First-principles data

With DFT-r2SCAN, we obtain for an O atom (neighbours Ga at 1.81 Å (which has 4 O), Ga at 1.83 Å (4 O), Zn at 2.01 Å (4 O)) in a-Ga-Zn-O (cation ratio Ga:Zn = 1:2) (pristine, quenched model 3) (remark: not checked against measurements; a learned potential made the glass) an initial-state O 1s binding-energy shift (relative to its element's mean in the defect-free film) of -0.06 eV. With DFT-r2SCAN, we obtain for an O atom (bonded to 2 In and 2 Zn; 3.07 Å from the defect) at an O vacancy (charge 0; the missing O was bonded to 1 Ga and 3 Zn; nearest metals Ga at 1.6 Å, Zn at 1.7 Å, Zn at 1.9 Å, Zn at 2.4 Å and Zn at 3.4 Å) in amorphous In-Ga-Zn oxide (In:Ga:Zn = 2:1:3) (remark: not checked against measurements; a learned potential made the glass; with the core hole its sign may differ) an initial-state O 1s binding-energy shift (relative to its element's mean in the defect-free film) of -0.30 eV and an initial-state O 1s binding-energy shift (relative to the same atom without the defect) of 0.04 eV. With DFT-r2SCAN, we obtain for an O atom (neighbours Zn at 1.86 Å (which has 3 O), Zn at 1.99 Å (4 O), Zn at 2.05 Å (4 O), Zn at 2.08 Å (5 O); 4.0 Å from the defect) at interstitial H (charge -1; as H on metal; nearest metals Zn at 1.6 Å, Zn at 1.7 Å, Zn at 3.1 Å, Zn at 3.5 Å and Ga at 3.5 Å) in amorphous Ga-Zn oxide (Ga:Zn = 1:5) (remark: not checked against measurements; a learned potential made the glass; usually not the lowest form at this charge; includes a lasting rearrangement of the glass; without the cell's charged background, about 0.2 eV higher per unit of positive charge; with the core hole its sign may differ) an initial-state O 1s binding-energy shift (relative to its element's mean in the defect-free film) of 0.06 eV and an initial-state O 1s binding-energy shift (relative to the same atom without the defect) of 0.55 eV. With DFT-r2SCAN, we obtain for an O atom (bonded to 2 In and 1 Ga; 3.98 Å from the defect) at an O vacancy holding one H (charge +1; as H on metal; the missing O was bonded to 2 In and 2 Ga; nearest metals Ga at 1.8 Å, Ga at 2.6 Å, In at 2.7 Å, Ga at 3.5 Å and Ga at 3.5 Å) in a-In-Ga-O (cation ratio In:Ga = 2:1) (remark: not checked against measurements; a learned potential made the glass; includes a lasting rearrangement of the glass; without the cell's charged background, about 0.2 eV higher per unit of positive charge; with the core hole its sign may differ) an initial-state O 1s binding-energy shift (relative to its element's mean in the defect-free film) of -0.45 eV and an initial-state O 1s binding-energy shift (relative to the same atom without the defect) of 0.26 eV. Calculations on an O atom (bonded to 3 Ga; 3.59 Å from the defect) at interstitial H (charge +1; as a hydroxyl; nearest metals Ga at 2.5 Å, Ga at 2.6 Å, Ga at 2.8 Å, Ga at 2.9 Å and In at 3.1 Å) in a-In-Ga-O (cation ratio In:Ga = 1:2) with DFT-r2SCAN (remark: not checked against measurements; a learned potential made the glass; includes a lasting rearrangement of the glass; without the cell's charged background, about 0.2 eV higher per unit of positive charge; with the core hole its sign may differ) yield an initial-state O 1s binding-energy shift (relative to its element's mean in the defect-free film) of 0.00 eV and an initial-state O 1s binding-energy shift (relative to the same atom without the defect) of 0.05 eV. With DFT-r2SCAN, we obtain for an O atom (bonded to 2 In, 1 Ga and 1 Zn; 3.70 Å from the defect) at an O vacancy holding one H (charge +1; as H on metal; the missing O was bonded to 2 In, 1 Ga and 1 Zn; nearest metals Ga at 1.6 Å, Zn at 2.1 Å, In at 2.4 Å, In at 2.5 Å and Ga at 3.2 Å) in amorphous mixed oxide of indium, gallium and zinc in the atomic proportions 4:1:1 (remark: not checked against measurements; a learned potential made the glass; without the cell's charged background, about 0.2 eV higher per unit of positive charge; with the core hole its sign may differ) an initial-state O 1s binding-energy shift (relative to its element's mean in the defect-free film) of 0.53 eV and an initial-state O 1s binding-energy shift (relative to the same atom without the defect) of -0.11 eV. With DFT-r2SCAN, we obtain for an O atom (bonded to 1 In and 2 Ga; 2.74 Å from the defect) at an O vacancy holding two H (charge 0; as two H on metals; the missing O was bonded to 1 In and 2 Ga; nearest metals Ga at 1.8 Å, In at 2.2 Å, Ga at 2.4 Å, Ga at 3.4 Å and Ga at 3.8 Å) in amorphous mixed oxide of indium, gallium and zinc in the atomic proportions 2:3:1 (remark: not checked against measurements; a learned potential made the glass; with the core hole its sign may differ) an initial-state O 1s binding-energy shift (relative to its element's mean in the defect-free film) of -0.23 eV and an initial-state O 1s binding-energy shift (relative to the same atom without the defect) of 0.03 eV. Calculations on an O atom (bonded to 1 Ga and 2 Zn; 2.86 Å from the defect) at an O vacancy holding two H (charge 0; as two H on metals; the missing O was bonded to 1 In, 1 Ga and 2 Zn; nearest metals Ga at 1.8 Å, Zn at 2.1 Å, In at 2.4 Å, Zn at 2.6 Å and Ga at 3.3 Å) in amorphous mixed oxide of indium, gallium and zinc in the atomic proportions 1:1:4 with DFT-r2SCAN (remark: not checked against measurements; a learned potential made the glass; with the core hole its sign may differ) yield an initial-state O 1s binding-energy shift (relative to its element's mean in the defect-free film) of 0.04 eV and an initial-state O 1s binding-energy shift (relative to the same atom without the defect) of -0.01 eV.